First-principles data

With HSE06 on r²SCAN geometries, we obtain for an O atom (bonded to 2 In and 1 Ga; 3.46 Å from the defect) at interstitial H (charge -1; as H on metal; nearest metals In at 1.7 Å, In at 2.0 Å, Ga at 3.2 Å, Ga at 3.5 Å and In at 3.5 Å) in amorphous indium-gallium oxide (1:1 In:Ga) (remark: such values missed their lab check; a learned potential made the glass; usually not the lowest form at this charge; includes a lasting rearrangement of the glass) a C_Q(¹⁷O) of 5.45 MHz.
Calculations on an O atom (bonded to 1 In, 1 Ga and 1 Zn; 3.31 Å from the defect) at interstitial H (charge -1; as a hydroxyl; nearest metals Zn at 2.3 Å, Ga at 2.5 Å, Zn at 2.6 Å, In at 2.8 Å and Zn at 2.9 Å) in amorphous In-Ga-Zn oxide (In:Ga:Zn = 4:2:3) with r2SCAN (remark: such values missed their lab check; a learned potential made the glass; it may ionize in a larger cell; metals trap two of the electrons, and in HSE06 such forms are almost never as stable as charge +1; includes a lasting rearrangement of the glass) yield a C_Q(¹⁷O) of 4.89 MHz and a quadrupolar asymmetry of 0.77.
Calculations on an O atom (bonded to 1 In and 2 Ga; 2.76 Å from the defect) at an O vacancy holding one H (charge -1; as H on metal; the missing O was bonded to 2 In and 1 Ga; nearest metals Ga at 1.6 Å, In at 2.3 Å, Ga at 3.3 Å, In at 3.6 Å and In at 3.7 Å) in reduced-density amorphous InGaZnO$_{4}$ (ρ = 4.75 g cm⁻³) with LAK on r²SCAN geometries (remark: such values missed their lab check; a learned potential made the glass; metals trap two of the electrons, and in HSE06 such forms are almost never as stable as charge +1) yield a C_Q(¹⁷O) of 4.82 MHz.
Calculations on an O atom (bonded to 2 In and 1 Zn; 2.52 Å from the defect) at an O vacancy (charge 0; the missing O was bonded to 3 In; nearest metals In at 1.3 Å, In at 2.2 Å, In at 3.0 Å, Zn at 3.3 Å and In at 3.3 Å) in amorphous In-Ga-Zn oxide (In:Ga:Zn = 5:1:6) with LAK on r²SCAN geometries (remark: such values missed their lab check; a learned potential made the glass; includes a lasting rearrangement of the glass) yield a C_Q(¹⁷O) of 4.71 MHz.
Calculations on an O atom (bonded to 4 In at 2.13 to 2.44 Å) in amorphous In-Ga-Zn oxide (In:Ga:Zn = 10:1:1) (defect-free, quenched sample 1) with LAK on r²SCAN geometries (remark: such values missed their lab check; a learned potential made the glass) yield a C_Q(¹⁷O) of 1.62 MHz.
With r2SCAN, we obtain for an O atom (bonded to 3 In and 1 Ga at 2.04 to 2.24 Å) in amorphous indium-gallium oxide (2:1 In:Ga) (defect-free, melt-quenched sample 2) (remark: such values missed their lab check; a learned potential made the glass; the sign means little, as η is near 1) a C_Q(¹⁷O) of 2.29 MHz and a quadrupolar asymmetry of 0.94.
Calculations on an O atom (bonded to 2 In and 1 Ga; 3.35 Å from the defect) at an O vacancy (charge +2; the missing O was bonded to 3 In; nearest metals In at 2.1 Å, In at 2.2 Å, In at 2.3 Å, In at 3.2 Å and In at 3.3 Å) in amorphous In-Ga-Zn oxide (In:Ga:Zn = 3:1:1) with r2SCAN (remark: such values missed their lab check; a learned potential made the glass; the sign means little, as η is near 1) yield a C_Q(¹⁷O) of 2.48 MHz and a quadrupolar asymmetry of 0.96.
With r²SCAN with semicore states, we obtain for an O atom (bonded to 1 In, 1 Ga and 1 Zn at 1.83 to 2.19 Å) in amorphous oxide with a metal composition of In:Ga:Zn = 1:2:1 (defect-free, melt-quenched sample 2) (remark: such values missed their lab check; a learned potential made the glass) a C_Q(¹⁷O) of 3.59 MHz.
With HSE06 on r²SCAN geometries, we obtain for an O atom (bonded to 1 In and 3 Zn; 3.24 Å from the defect) at an O vacancy (charge 0; the missing O was bonded to 1 In and 3 Zn; nearest metals In at 1.7 Å, Zn at 1.7 Å, Zn at 1.7 Å, Zn at 2.6 Å and Zn at 3.3 Å) in amorphous indium-zinc oxide (1:1 In:Zn) (remark: such values missed their lab check; a learned potential made the glass) a C_Q(¹⁷O) of 1.75 MHz.
Calculations on an O atom (bonded to 3 In at 2.05 to 2.22 Å) in amorphous oxide with a metal composition of In:Ga:Zn = 4:1:1 (defect-free, melt-quenched sample 2) with HSE06 on r²SCAN geometries (remark: such values missed their lab check; a learned potential made the glass) yield a C_Q(¹⁷O) of 5.95 MHz.